cubic CuPdSc2 (space group Fm-3m), neutral Pd-on-Sc antisite, 32 atoms per supercell by HSE06 hybrid DFT → mean density of states in a window of roughly ±0.4 eV centred on EF 0.527 states/eV per atom
CdIn2SiAs4 (space group I-42m), neutral Cd-on-In antisite, 32-atom cell, from the pure elements by optB86b-vdW (remark: doubtful: it includes the strain energy of another functional's geometry) → energy of formation 0.8 eV